Simulation summary

Compound	Symmetry	Case	Method	Result
ordered Cs₀.₅Na₀.₅Zr₃CoP₂S₂	R-3m, no. 166	-	DFT-r2SCAN	surface energy of the most stable facet and termination 0.34 J/m²; Φ (lowest-energy face, lowest-energy termination) 1.89 eV
Ti₄SiB₇	Cmcm, no. 63	element: Si	DFT-PBEsol	surface energy of the most stable facet and termination 1.72 J/m²; Φ (lowest-energy face, lowest-energy termination) 4.37 eV; proportion of silicon on the lowest-energy crystal face as viewed from above 82 %
YThN2	R-3m	-	DFT-r2SCAN	surface energy of the most stable facet and termination 1.15 J/m²; Φ (lowest-energy face, lowest-energy termination) 1.95 eV
Sc₄CsSe₆	Pmm2, no. 25	-	DFT-r2SCAN	surface energy of the most stable facet and termination 0.24 J/m²
Al₆Fe₅Mn	Cmmm, no. 65	-	DFT-r2SCAN	surface energy of the most stable facet and termination 1.54 J/m²; Φ (lowest-energy face, lowest-energy termination) 4.59 eV; proportion of aluminum on the lowest-energy crystal face as viewed from above 63 %
AlLa₄N₃	P4mm, no. 99	-	DFT-r2SCAN	surface energy of the most stable facet and termination 0.70 J/m²; Φ (lowest-energy face, lowest-energy termination) 2.02 eV
In₄Sc₆Y₂Ba₂O₃	I4/mmm, no. 139	-	DFT-r2SCAN	surface energy of the most stable facet and termination 0.24 J/m²; Φ (lowest-energy face, lowest-energy termination) 1.68 eV
In₃Sc₅Ba₂O₂	I4/mmm, no. 139	-	DFT-r2SCAN	surface energy of the most stable facet and termination 0.23 J/m²; Φ (lowest-energy face, lowest-energy termination) 1.76 eV
AlMnV₈	P4/m, no. 83	element: Al	DFT-r2SCAN	surface energy of the most stable facet and termination 2.39 J/m²
Sc₂SbTe	P6₃/mmc, no. 194	-	r2SCAN+rVV10	surface energy of the most stable facet and termination 0.88 J/m²; Φ (lowest-energy face, lowest-energy termination) 3.93 eV
RuMg₂Ca₃O₃	P4/mmm, no. 123	-	r2SCAN+rVV10	surface energy of the most stable facet and termination 0.91 J/m²; Φ (lowest-energy face, lowest-energy termination) 1.24 eV
CoCu10Si	I4/mmm	element: Si	DFT-r2SCAN	surface energy of the most stable facet and termination 1.86 J/m²; Φ (lowest-energy face, lowest-energy termination) 4.48 eV; proportion of silicon on the lowest-energy crystal face as viewed from above 0.00 %
NbSc₄Sr₂Ba₃O₁₃	P4/mmm, no. 123	-	DFT-r2SCAN	surface energy of the most stable facet and termination 0.44 J/m²; Φ (lowest-energy face, lowest-energy termination) 1.15 eV
Ru₄LaCsAs₄	P4/mmm, no. 123	-	DFT-r2SCAN	surface energy of the most stable facet and termination 0.33 J/m²; Φ (lowest-energy face, lowest-energy termination) 0.78 eV
BaLa9Al2N8	P4mm	-	DFT-r2SCAN	surface energy of the most stable facet and termination 0.59 J/m²; Φ (lowest-energy face, lowest-energy termination) 2.09 eV
Th₂AcP₃	Immm, no. 71	-	DFT-r2SCAN	surface energy of the most stable facet and termination 0.79 J/m²; Φ (lowest-energy face, lowest-energy termination) 2.74 eV